First-principles data

1. Ag3Ni2La4 (space group #10): DFT-r2SCAN ε_2^inter(3 eV) 9.7, ε_2^inter(5 eV) 5.3
2. MnZr6Ge2 (space group #189): DFT-r2SCAN ε_2^inter(0.5 eV) 82, ε_2^inter(0.75 eV) 56, ε_2^inter(1 eV) 40, ε_2^inter(1.25 eV) 34, ε_2^inter(1.5 eV) 27, ε_2^inter(2 eV) 19
3. MoIr (space group P4/mmm): DFT-r2SCAN ε_2^inter(0.5 eV) 21, ε_2^inter(0.75 eV) 31, ε_2^inter(1 eV) 42, ε_2^inter(1.25 eV) 45, ε_2^inter(1.5 eV) 39, ε_2^inter(2 eV) 35
4. Mn5V4Hf (space group #123): DFT-r2SCAN ε_2^inter(0.5 eV) 44, ε_2^inter(0.75 eV) 37, ε_2^inter(1 eV) 33, ε_2^inter(1.25 eV) 25, ε_2^inter(1.5 eV) 20, ε_2^inter(2 eV) 18
5. Al2Zn15Sc2 (space group #166): DFT-r2SCAN ε_2^inter(3 eV) 26, ε_2^inter(5 eV) 4.9
6. AlMg (space group #63): DFT-r2SCAN ε_2^inter(0.5 eV) 71, ε_2^inter(0.75 eV) 78, ε_2^inter(1 eV) 49, ε_2^inter(1.25 eV) 40, ε_2^inter(1.5 eV) 41, ε_2^inter(2 eV) 21
7. Sn3Rh9Y3P2 (space group #189): DFT-r2SCAN ε_2^inter(3 eV) 14, ε_2^inter(5 eV) 9.4
8. Al3Ga2Zn3 (space group #63): DFT-r2SCAN ε_2^inter(0.5 eV) 206, ε_2^inter(0.75 eV) 121, ε_2^inter(1 eV) 64, ε_2^inter(1.25 eV) 44, ε_2^inter(1.5 eV) 34, ε_2^inter(2 eV) 36